Compound; Space group; Theory; Result
Tl3RhO6; R-3; DFT (r2SCAN); ΔEf -0.9 eV atom⁻¹
CH4N8O4; Pc; r2SCAN+rVV10 shifted to the HSE06 gap; "photon energy at which the direct absorption coefficient reaches 1 μm⁻¹ 4.17 eV; theoretical absorption edge offset above Eg 0.06 eV; photon energy at which the direct absorption coefficient reaches 10 μm⁻¹ 4.45 eV; direct optical absorption coefficient α at λ = 589 nm 0.00 per μm; ideal solar cell efficiency for a 0.5 μm thick absorber with direct absorption only 0.0 %"